Calculated properties

amorphous In-Zn oxide (In:Zn = 1:2), In atom (neighbours O at 2.04, 2.05, 2.08 and 2.10 Å; nearest metal Zn at 3.05 Å; 2.53 Å from the defect) at an O vacancy (charge +1; the missing O was bonded to 4 In; nearest metals In at 1.9 Å, In at 2.1 Å, In at 2.5 Å, Zn at 2.9 Å and In at 2.9 Å)
functional: HSE06 on r²SCAN geometries
remark: a learned potential made the glass; it may ionize in a larger cell; this form is never the stable one in HSE06
atomic s spin population ρs in the PAW sphere: 0.002 electrons
p-orbital spin population in the atom's PAW sphere: -0.001 electrons
net spin of d character in the atom's projector augmented-wave sphere: 0.001 electrons

β-Ga2O3 (C2/m), vacancy on O's site, fourfold O site, neutral
functional: PBEsol (partly with r²SCAN force constants) + T-matrix
remark: not checked against measurements; a lower structure may have been missed; this charge state may not be the stable one
resonant frequency of phonon–defect scattering: 2.0 THz

SiCH₃(a) → CH₃(a) + Si(a) on the Ir(111) facet
functional: RPBE//rev-vdW-DF2
ETS − EIS, with the adsorbed reactant as initial state: 1.72 eV

B2 MgAg, r2SCAN-optimized geometry
functional: DFT-r2SCAN
resistivity–mean free path product, constant-λ approximation: 9.24 ×10⁻¹⁶ Ω m²

CCHC(C)CHCHCC on CO-precovered Ru(0001) (3.9 CO/nm²), periodic surface cell of 1.02 square nanometres
functional: rev-vdW-DF2
total net Bader charge summed over the adsorbate atoms: -1.50 e
work function change upon adsorption, ΔΦ: -0.66 eV
harmonic ν_max of the adsorbate: 3064 cm^-1

reaction [NbO(OH)(H2O)4]²⁺ ⇌ [NbO(OH)2(H2O)3]⁺ + H⁺ in aqueous solution
functional: ωB97M-V/SMD//B3LYP-D4 with no outer waters and a literature proton hydration energy
remark: this method missed its lab check; the method's mean absolute error on like measurements is 4.1 log units
pKa (25 °C): -10.2
standard reaction free energy ΔG° at 25 °C: -57.9 kJ/mol

gas-phase oxidative addition of SiH2Cl2 to Ru(dmbd)(CO)2 to give Ru(SiH2Cl)(dmbd)Cl(CO)2, dmbd: 2,3-dimethylbutadiene
functional: ωB97X-D3(BJ)
Hirshfeld (stockholder) charge of ruthenium in the product: 0.26 e

gaseous InCl2(dmae), name: dichloro(2-dimethylaminoethoxo)indium
functional: ωB97M-V//ωB97X-D3(BJ)
remark: not checked against measurements
vertical IP: 9.53 eV
ionization energy (adiabatic, cation rearranged): 8.61 eV
EA (adiabatic): 1.22 eV
E(neutral) − E(anion) at the anion's equilibrium geometry: 2.45 eV

reaction SiH4* + Cl* → SiH3* + HCl* on Si-terminated ZrSi2(021) (axes c < a < b)
functional: optB88-vdW//rev-vdW-DF2
remark: the same calculation in rev-vdW-DF2 missed its lab check; probably too high; only an estimate, as no saddle converged
ETS − EIS, with the reactants adsorbed separately as the initial state: 1.58 eV

bare hexagonal La2O3(0001), reaction La(hfac)2* + Hhfac(g) → La(hfac)3* + H* (on O) at a top La atom (originally bonded to 6 O), 1.20 nm² cell
functional: r²SCAN+rVV10
remark: not checked against measurements; a state may be metastable; crowded by its periodic images
reaction energy of the ligand's uptake: -2.40 eV

initially bare monoclinic ZrO2 (-111) surface after exchanging 6.8 O nm⁻² for 2 Cl apiece, in-plane supercell area: 1.33 nm2
functional: r²SCAN+rVV10
remark: a rebuilt layer, which a real surface needn't reach; from a provisional projection
initial-state average ICOHP of the back bonds to O left unbroken, for surface Zr that gains 2 added Cl neighbors: -3.87 eV
mean ICOHP of the intact Zr–O back bonds after modification, for surface Zr bonded to 2 added Cl: -4.30 eV

Ca1 Si1 (Cmcm, #63), calcium–silicon divacancy
functional: RPBE + transition-state theory with r²SCAN vibrations
remark: the same calculation in r2SCAN missed its lab check on diffusion in compounds; a lower path may exist; uses lower magnetic states in which it wasn't relaxed
base-10 logarithm of the b-axis defect diffusivity in cm²/s at 300 °C: -19.5